## Ga$_{3}$AsBi$_{2}$ (P4/mmm, #123)
HSE results
volume: 23.3 Å³/atom

## Ti2AuNiCu2In2 (P-4m2)
r2SCAN+rVV10 results
formation energy: -0.28 eV/atom

## CrNi$_{2}$Al$_{3}$ (P4/mmm, #123)
GGA-PBEsol results
remark: not the ground state
reflectance at 589 nm: 52.31 %
refractive index at 589 nm: 2.376
extinction coefficient at 589 nm: 2.921
refractive index at 193 nm: 1.829
extinction coefficient at 193 nm: 2.338

## PdFe$_{5}$B$_{2}$ (Immm, #71)
MACE-MPA-0 (machine-learned potential) results
remark: without LO-TO splitting
highest zone-center phonon frequency: 485 cm-1

## La$_{3}$Ru$_{2}$Ge$_{3}$ (C2/m, #12), on the lattice of La3Ru2Sn3
PET-OMat-S (machine-learned potential) results
shear modulus (Hill average): 26.72 GPa
Young's modulus (Hill average): 64.74 GPa
Poisson's ratio (Hill average): 0.211
longitudinal speed of sound in a polycrystal: 3.327 km/s
transverse speed of sound in a polycrystal: 2.013 km/s
elastic Debye temperature: 222.6 K

## ordered Rb2Te0.5S0.5Se2 (Cm, No. 8), +2.4% biaxial strain in the (100) plane, other dimensions held
MACE-MPA-0 (machine-learned potential) results
energy relative to the unstrained cell: 3.548 meV/atom
mean in-plane stress, positive in tension: 0.595 GPa

## BeCd$_{4}$S$_{5}$ (I$\bar{4}$, #82)
r²SCAN results
volume: 22.7 Å³/atom

## Sc$_{6}$TeO$_{4}$ (C2/m, #12)
GGA-PBEsol results
lowest optical phonon at the zone centre (negative if imaginary): 38.55 cm⁻¹